[harmonic transition-state theory on optB88-vdW//rev-vdW-DF2] the reaction Ru(dmbd)(CO)3* → Ru(CO)3* + dmbd* on Al-terminated RuAl(100) precovered with 6.2 CH3 per nm², 1.61 nm² cell, dmbd: 2,3-dimethylbutadiene (remark: the same calculation in rev-vdW-DF2 missed its lab check on clean surfaces' barriers; a lower path may have been missed; DFT didn't follow the whole path; may be too fast, as any rise to the separated fragments isn't counted): log10 of the forward rate constant in s⁻¹ (200 °C) = -0.5, log10 of the forward rate constant in s⁻¹ (300 °C) = 1.8, log10 of the forward rate constant in s⁻¹ (400 °C) = 3.4, log10 of the reaction probability per collision from the gas (300 °C, if the layer doesn't block it) = -9.4
[harmonic transition-state theory on RPBE//rev-vdW-DF2] reaction NiCp(NO)* → Ni(Cp)* + NO* on Al/Ni-terminated NiAl(110) precovered with 4.3 C2H5 per nm², lateral cell area: 0.94 nm² (remark: the layer rearranges into a higher form than its reference, and a lower one may exist; the barrier may be too high, as the path starts above the reactants' lowest state; may be too fast, as any rise to the separated fragments isn't counted; the reactant is unbound in this method, so this means little): log10 of the forward rate constant in s⁻¹ (200 °C) = 5.0, log10 of the forward rate constant in s⁻¹ (300 °C) = 6.5, log10 of the forward rate constant in s⁻¹ (400 °C) = 7.5
[harmonic transition-state theory on RPBE//rev-vdW-DF2] reaction Ru(acac)2(CO)2* + O* → Ru(acac)2(CO)* + CO2* on Ru(0001) precovered with 5.0 O per nm², 1.59 nm² cell, acac: acetylacetonate (remark: the barrier may be too low, as DFT didn't follow the whole path; DFT didn't follow the whole path; may be too fast, as any rise to the separated fragments isn't counted): log10 of the forward rate constant in s⁻¹ (200 °C, per site at unit coverages) = -4.0, log10 of the forward rate constant in s⁻¹ (300 °C, per site at unit coverages) = -1.1, log10 of the forward rate constant in s⁻¹ (400 °C, per site at unit coverages) = 1.0
[harmonic transition-state theory on r2SCAN+rVV10//rev-vdW-DF2] dissociation of adsorbed SiH2I2 into adsorbed SiH2I and adsorbed I on the Si-terminated (111) surface of CoSi2 precovered with 3.4 ethylcyclopentadienyl (EtCp) per nm², lateral cell area: 1.49 nm² (remark: the same calculation in rev-vdW-DF2 missed its lab check on clean surfaces' barriers; the layer has a lower arrangement that the search missed; a lower path may have been missed; no saddle, and the path may rise further): log10 of the forward rate constant in s⁻¹ (200 °C) = -9.5, log10 of the forward rate constant in s⁻¹ (300 °C) = -5.3, log10 of the forward rate constant in s⁻¹ (400 °C) = -2.4, log10 of the reaction probability per collision from the gas (300 °C, if the layer doesn't block it) = -18.3
[harmonic transition-state theory on optB88-vdW//rev-vdW-DF2] dissociation of adsorbed CH3CHCH into CH2CHCH* and H* on Al-terminated Ni2Al3(10-11) (remark: the same calculation in rev-vdW-DF2 missed its lab check on barriers): log10 of the forward rate constant in s⁻¹ (200 °C) = 2.3, log10 of the forward rate constant in s⁻¹ (300 °C) = 4.2, log10 of the forward rate constant in s⁻¹ (400 °C) = 5.5, log10 of the backward rate constant in s⁻¹ (300 °C, per site at unit coverages) = 0.2
[harmonic transition-state theory on optB88-vdW//rev-vdW-DF2] surface reaction Hf(NH3)Br2_ads → HfBr2_ads + NH3_ads at the Hf/N-terminated (100) surface of HfN (remark: the same calculation in rev-vdW-DF2 missed its lab check on barriers): log10 of the forward rate constant in s⁻¹ (200 °C) = 5.2, log10 of the forward rate constant in s⁻¹ (300 °C) = 6.6, log10 of the forward rate constant in s⁻¹ (400 °C) = 7.5, log10 of the backward rate constant in s⁻¹ (300 °C, per site at unit coverages) = 5.7
[harmonic transition-state theory on rev-vdW-DF2] reaction Rh(acac)(cod)* → Rh(CH3C(O)CHC(CH2)O)(cod)* + H* on Rh(211) precovered with 7.9 NH per nm², 1.78 nm² cell, acac: acetylacetonate, cod: 1,5-cyclooctadiene (remark: this method missed its lab check on clean surfaces' barriers; may be too fast, as any rise to the separated fragments isn't counted): log10 of the forward rate constant in s⁻¹ (200 °C) = 0.7, log10 of the forward rate constant in s⁻¹ (300 °C) = 2.7, log10 of the forward rate constant in s⁻¹ (400 °C) = 4.1
[harmonic transition-state theory on r2SCAN+rVV10//rev-vdW-DF2] reaction Al(CH3CH(CH2)CH3)3* → Al(CH3CH(CH2)CH3)2* + CH3CH(CH2)CH3* on Al-terminated θ-CuAl2(001) precovered with 5.5 I per nm², lateral cell area: 1.83 nm² (remark: the same calculation in rev-vdW-DF2 missed its lab check on clean surfaces' barriers; it may split as it lands; the surface itself rearranges; the layer rearranges into a higher form than its reference, and a lower one may exist; the search may have missed a lower arrangement of the layer; only an estimate, as no saddle converged; may be too fast, as any rise to the separated fragments isn't counted): log10 of the forward rate constant in s⁻¹ (200 °C) = 0.7, log10 of the forward rate constant in s⁻¹ (300 °C) = 2.5, log10 of the forward rate constant in s⁻¹ (400 °C) = 3.8